First-principles data

| compound | symmetry | system | functional | remark | result | lab value |
|---|---|---|---|---|---|---|
| (110)-oriented BiSn2Ga surface | I-42d | film thickness 6.8 Å | r²SCAN | - | computed band gap 0.0 eV | - |
| (010)-oriented Zn3BeSeTe3 surface | Cm | film thickness 6.2 Å | r²SCAN | - | electron affinity 3.4 eV | - |
| MoV | Fd-3m | - | r2SCAN+D3(BJ)-ATM | - | energy of formation -0.1 eV/atom | - |
| Pt3CaB | P-31m | neutral interstitial argon atom, 30-atom host supercell | r²SCAN | - | density of states within about 0.4 eV of the Fermi level 0.278 states/eV per atom | - |
| (001)-oriented InHBr surface | C2/m | film thickness 4.5 Å | HSE | - | electron affinity 2.3 eV | - |
| Os2LaB2 | Fddd | substitutional gallium on the boron site, 1 out of 12 | r²SCAN | - | density of states within about 0.4 eV of the Fermi level 0.428 states/eV per atom | - |
| PbSnSe2 | R3m | - | rVV10 | doubtful | mean electron mass 0.23 m_e | - |
| LaZnSi | P-6m2 | Ag substituting for Zn, 1 in 8 | GGA-PBEsol | - | substitution energy 0.4 eV | - |
| NiRuSr2Si2 | P-4m2 | - | HSE | - | computed band gap 0.0 eV | - |
| Ca2SnO4 | Pbam | - | r2SCANh | - | computed widest gap near the Fermi level 4.362 eV; computed gap between filled and empty levels 4.362 eV | band gap 5.05 eV |
| TiTa2O6 | P42/mnm | - | GGA-PBEsol | doubtful | shear modulus (Hill average) 88.28 GPa; Young's modulus (Hill average) 232.8 GPa; elastic constant C11 288.3 GPa; elastic constant C12 215.5 GPa; elastic constant C13 157.5 GPa; elastic constant C33 291.8 GPa | - |
| (101)-oriented Al4AuPd surface | P4/mmm | film thickness 13.7 Å | optB88-vdW | doubtful: it includes the strain energy of another functional's geometry | surface energy 1.3 J/m2 | - |
| (001)-oriented CrAsTe surface | P213 | film thickness 9.4 Å | HSE | - | largest spin moment on one atom 3.271 μB | - |
| (10-11)-oriented Li2TeF6 surface | P-31m | film thickness 9.6 Å | HSEsol | - | computed smallest direct gap 5.351 eV | - |
| Mg2Zn3S4Se | Cm | (010) surface, 7.8 Å film | r²SCAN | - | electron affinity 3.1 eV | - |
| (0001)-oriented hexagonal YH3O3 surface | - | film thickness 7.0 Å | vdW-DF3-opt1 | - | electron affinity 1.8 eV | - |